Calculated properties

At the r²SCAN+U level, CaZn₃Fe₈O₁₆ (#5) shows an enthalpy of formation of -1.8 eV atom⁻¹. At the r²SCAN+rVV10 level, ScSb₃Te₆ (#15) shows a net magnetization of 0.0 μB per atom. At the r²SCAN+rVV10 level, Mn2InCrS6 (C2/m) shows an enthalpy of formation of -0.9 eV atom⁻¹. At the DFT (r2SCAN) level, CoPSe (P213) shows a theoretical density of 6.44 g/cm³ and a cohesive energy of 3.99 eV atom⁻¹. As measured, CoPSe (pyrite-type derivative, Pa-3) has a density of 6.29 g/cm³ (298 K, high-pressure modification, X-ray density). According to r²SCAN+U, CuSO₄ (#62) has a theoretical density of 3.90 g/cm³ and an energy above the lowest-energy combination of other phases of -65 meV atom⁻¹. In experiments on it, the density is 3.902 g/cm³ (chalcocyanite, synthetic, from X-ray cell). At the DFT (r2SCAN) level, YGaMoO6 (P21/c) shows an enthalpy of formation of -2.6 eV atom⁻¹. According to DFT (r2SCAN), LaNbSn2 (Cmcm) has an enthalpy of formation of -0.5 eV atom⁻¹. According to r²SCAN+rVV10, TiIr₂O₇ (#52) has a theoretical density of 8.63 g/cm³, an energy above the lowest-energy combination of other phases of 78 meV atom⁻¹, a cohesive energy of 5.54 eV atom⁻¹ and a DOS at E_F of 0.18 per eV per atom.